Computed values

Calculations on the AlGe₂As (142) surface (Pmn2₁) with DFT-r2SCAN (remark: may be polar) yield an E_surf of 1.01 J/m².
Calculations on CaGa₂Si₂As₂ (R3̄m) with r2SCAN+rVV10, without spin-orbit coupling, over all directions yield an electron effective mass of 0.30 m_0.
With HSE06+D3, we obtain for SrIn₂SbAs (P3̄m1) a calculated smallest direct band-gap energy Eg,dir of 0.14 eV and a density of 5.78 g/cc.
Calculations on Ge₂SbTe₂ (R3m) (temperature: 300, bands: hse06, carriers: electrons, doping: 19) with r2SCAN's bands fitted to HSE06's (with spin-orbit coupling) yield a band gap used in the calculation (HSE06 with spin-orbit coupling) of 0.16 eV.
Calculations on Sr₂AgSc₂Ge₂VO₁₂ (C2/c) with DFT-r2SCAN yield a B0 of 105 GPa.
With DFT-HSE06, we obtain for GaAl3As4 (I-42m) a calculated VBM–CBM gap of 2.09 eV. In the lab, Ga0.25Al0.75As (alloy, F-43m) shows a band gap of 2.0 eV (300 K, indirect, Schottky barrier photoresponse).
Calculations on Cu₂(NH₃)₄SO₄ (I4̄) with DFT-r2SCAN yield an offset of the first spectral maximum above the first inflection of 0.5 eV.
With Boltzmann equation in the hybrid HSE06, we obtain for ScCr(BO₃)₂ (R3̄) a coherence fraction κC/κL at 300 K (HSE06, BTE) of 1.17 % and a mean frequency-normalised phonon linewidth at 300 K from HSE06 Boltzmann transport of 0.69 %.
Calculations on the (101) surface plane of molybdenum disilicide (MoSi₂) (Fddd) with DFT-r2SCAN yield a WF of 4.88 eV. When MoSi2 (I4/mmm) is measured, the work function is 4.73 eV.
Calculations on BaTaNbO6 (P-1) with r2SCANh yield a static dielectric constant κ of 15.9.
Calculations on the (10-1) surface of Ni3Si2 (P21/m) (no spin) with DFT-r2SCAN yield an E_surf of 1.92 J/m².
With DFT-HSE06, we obtain for MgGa2SiN4 (I-42m) a calculated VBM–CBM gap of 4.19 eV.
Calculations on manganese germanium diphosphide chalcopyrite with DFT-HSE06 yield a calculated VBM–CBM gap of 1.83 eV.
Calculations on the HgMo₃Se₆ (001) surface (C2/m) with r2SCAN+rVV10 yield an ionization potential (IP) of 5.27 eV.
With DFT-HSE06, we obtain for chalcopyrite ZnSnN2 (I-42d) an electron complexity factor (HSE06) of 0.9, a me* (HSE06, lightest direction) of 0.12 m_0, a largest principal electron effective mass (HSE06) of 0.12 m_0, a HSE06 minimum direct CB1–CB2 splitting near the CBM of 2.68 eV, an assured Fermi surface complexity factor for electrons from HSE06 of 0.9 and an assured DOS mass md* for electrons from HSE06 of 0.11 m_0.
Calculations on RuIr₂ZnGa₂Ge₂ (Pnna) with Boltzmann equation in the hybrid HSE06 (remark: k-mesh untested) yield a max/min LTC anisotropy at 300 K (DFT-HSE06 + BTE) of 1.37, a LTC in the most thermally resistive direction at 300 K from the phonon Boltzmann equation at the HSE06 level of 1.69 W/(m·K) and a Tr(κph)/3 at 300 K at the HSE06 level of 2.07 W/(m·K).
With DFT-r2SCAN, we obtain for the Y₃NbO₇ (011) surface (C222₁) an E_surf of 0.87 J/m².
Calculations on LiTlS (P4/nmm) (temperature: 900, bands: hse06, doping: 19) with Boltzmann transport at a constant relaxation time (r2SCAN's bands fitted to HSE06's, with spin-orbit coupling) yield a thermopower at 900 K for 10¹⁹ cm⁻³ hole doping within the constant scattering time approximation of 504 uV/K, a hole inertial (conductivity) effective mass at 900 K for p = 10¹⁹ cm⁻³ of 0.88 m_0, a Nv*K* for 10¹⁹ holes/cm³ at T = 900 K of 2.6, a (S²σ)_max for hole doping (CRTA, τ = 10 fs, T = 900 K) of 47.9 μW/(cm K²), a p-type PF_max (best axis, 900 K, τ = 10 fs) of 50.2 μW/(cm K²) and a thermoelectric power factor (PF) anisotropy ratio, best/worst axis, with hole doping optimised for the best axis (T = 900 K) of 1.2.
With DFT-r2SCAN, we obtain for the CrB₃ (101̄4) surface (R3̄m) (NM calculation) a WF of 5.37 eV.
Calculations on α-Al2O3 (R-3c) (temperature: 300) with Boltzmann equation in r2SCAN yield an average lattice thermal conductivity at 300 K from the Boltzmann transport equation with r2SCAN of 36.49 W/(m·K), a minimum over directions of the lattice thermal conductivity κl at 300 K from r2SCAN Boltzmann transport of 35.33 W/(m·K), a lattice thermal conductivity anisotropy ratio κ_max/κ_min at 300 K (BTE, r2SCAN) of 1.10, a mean relative phonon linewidth at 300 K (BTE, r2SCAN) of 0.72 % and a wave-like tunneling fraction of the lattice thermal conductivity at 300 K from the Boltzmann transport equation with r2SCAN of 1.67 %. As measured, it has a thermal conductivity of 30 W/(m K) (hexagonal).
With DFT-r2SCAN, we obtain for the Cu₃GaS₄ (112) surface (I4̄2m) an E_surf of 0.63 J/m².
With rev-vdW-DF2, we obtain for Hg₃S₂O₇ (C2/c) an enthalpy of formation of -0.97 eV/atom.
With r2SCAN+U, we obtain for Sr₇Mn₄O₁₅ (I4/mmm) a modulus of rigidity of 92 GPa and an elastic modulus (E) of 227 GPa.
Calculations on LiMgScWN₄ (Pc) with DFT-r2SCAN yield a static dielectric constant κ of 12.8.